Formula & Space group & Functional & Result \\
\hline
TbRhIn & P-62m & DFT (r2SCAN) & average interband contribution to Im(ε) in the 800–2500 nm range 45 \\
Na2YNpTe4 & P2/m & r2SCAN+rVV10 & heat of formation -1.46 eV atom⁻¹ \\
TlPr(SeO4)2 & R-3 & DFT (r2SCAN) & average electron effective mass 1.30 m_e \\
Ba3SiO5 & I4/mcm & DFT (r2SCAN) & Pugh's ductility index (B/G) 2.08; longitudinal speed of sound 4.87 km s⁻¹; v_t 2.64 km s⁻¹; Debye-averaged speed of sound 2.94 km s⁻¹; T_D 343 K; lower limit of lattice thermal conductivity 0.86 W m⁻¹ K⁻¹ \\
Mg4CoZn & I4/mcm & DFT (r2SCAN) & ρλ along the worst axis 31.5 ×10⁻¹⁶ Ω m² \\
Mg2Co3Si & R-3m & DFT (r2SCAN) & heat of formation -0.20 eV atom⁻¹ \\
BaAg2HfSe4 & I222 & r2SCAN+rVV10 & electron DOS effective mass 0.94 m_e; effective density of states in the conduction band at 300 K 2.3e+19 cm⁻³; energy offset of the second conduction band from the first 0.39 eV; effective hole mass 0.36 m_e; valence-band density-of-states effective mass 0.36 m_e; effective density of states in the valence band at 300 K 5.3e+18 cm⁻³ \\
C4H20B20Te4 & P-1 & r2SCAN+rVV10 & number of electrons in occupied 5s states per Te atom 1.8; DOS-weighted average of E − E_VBM over occupied Te 5s states -10.24 eV; number of electrons in occupied 5p states per Te atom 3.8; DOS-weighted average of E − E_VBM over occupied Te 5p states -1.98 eV \\
Ti2GeSi & Amm2 & DFT (r2SCAN) & computed bandgap 0.00 eV \\
K2PtF6 & P-3m1 & DFT (r2SCAN) & effective mass of holes in the a–b plane 9.3 m_e; hole effective mass along the c axis 6.4 m_e \\
KPdZrF7 & Pnna & DFT (r2SCAN) & heat of formation -3.09 eV atom⁻¹ \\
CeGdO2Br2 & P4mm & r2SCAN+rVV10 shifted to the HSE06 gap & real part of the refractive index at 589 nm with the electric field perpendicular to c 1.98; refractive index n_c at 589 nm 1.93 \\
CaCu2ZnAl & Imm2 & DFT (r2SCAN) & CIELAB lightness L* 91; CIE 1976 a* coordinate -5; b* 10; metric chroma C*_ab 11 \\
ScMn10Si2 & Cmcm & DFT (r2SCAN) & magnetisation μ_0M 0.084 T; spin polarization P at the Fermi energy -12 % \\
CdFeCr4S8 & F-43m & DFT (r2SCAN) & net spin moment 0.57 μB/atom \\
Ca3RuC4 & C2/m & DFT (r2SCAN) & density of electronic states at ε_F 0.046 per eV per atom \\